First-principles data

Q: What does r²SCAN give for an O atom (bonded to 3 Ga and 1 Zn; 3.02 Å from the defect) at interstitial H (charge -1; as H on metal; nearest metals Ga at 1.6 Å, Ga at 2.7 Å, Ga at 3.2 Å, Ga at 3.2 Å and Zn at 3.4 Å) in Ga-Zn-O in the amorphous phase (Ga:Zn at. ratio 5:1) (remark: not checked against measurements; a learned potential made the glass; usually not the lowest form at this charge; includes a lasting rearrangement of the glass; without the cell's charged background, about 0.2 eV higher per unit of positive charge; with the core hole its sign may differ)?
A: The O 1s XPS binding energy shift (initial-state approximation) referenced to the mean of all O sites in the defect-free film is -0.27 eV and the initial-state contribution to the O 1s binding energy shift, referenced to the same atom with no defect present is -0.11 eV.